Simulation summary

| formula | case | theory | remark | atom-to-atom spread (1σ) of the initial-state O 1s shift [eV] | most negative deviation of the initial-state oxygen 1s binding energy from its mean [eV] | most positive initial-state O 1s chemical shift from the average binding energy of these oxygen atoms [eV] |
|---|---|---|---|---|---|---|
| amorphous oxide with a metal composition of In:Ga:Zn = 2:3:1 | 102 O atoms, defect-free, quenched sample 4 | r2SCAN | not checked against measurements; a learned potential made the glass | 0.35 | -0.91 | 1.05 |
| amorphous oxide of Ga and Zn in the atomic ratio 1:1 | 90 O atoms, defect-free, quenched sample 3 | r2SCAN | not checked against measurements; a learned potential made the glass | 0.45 | -0.95 | 1.06 |
| amorphous oxide of In and Zn in the atomic ratio 5:1 | 102 O atoms, defect-free, quenched sample 4 | r2SCAN | not checked against measurements; a learned potential made the glass | 0.32 | -0.75 | 0.88 |